{"compound": "IrRu", "space_group": "P4/mmm", "system": "(110) surface plane, 5.7 Å film", "method": "DFT-PBEsol", "work function [eV]": 5.4}
{"compound": "ZrTiSn2S4Se4", "system": "sheet", "method": "WC", "remark": "doubtful", "work function [eV]": 5.7}
{"compound": "Zr3N2", "space_group": "R-3c", "system": "(0001) surface, 10.4 Å film", "method": "DFT-r2SCAN", "work function [eV]": 4.5}
{"compound": "fcc lanthanum metal", "system": "(001) surface plane, 10.3 Å film", "method": "DFT (LDA)", "work function [eV]": 3.0, "experiment": "La (P63/mmc): work function = 3.4 eV"}
{"compound": "NbMoN2", "space_group": "P-6m2", "system": "(11-20) surface, 4.3 Å film", "method": "DFT-PBE", "work function [eV]": 3.8}
{"compound": "rock-salt HfC", "space_group": "Fm-3m", "system": "(110) surface, 13.0 Å film", "method": "DFT-r2SCAN", "work function [eV]": 3.6, "experiment": "HfC (Fm-3m): work function = 3.4 eV"}
{"compound": "BiPd", "space_group": "P63/mmc", "system": "(11-20) surface, 6.4 Å film", "method": "DFT-PBEsol", "work function [eV]": 4.4}
{"compound": "HfN₃TiZr", "space_group": "Imm2", "system": "(010) surface plane, 9.0 Å film", "method": "DFT-r2SCAN", "work function [eV]": 2.2}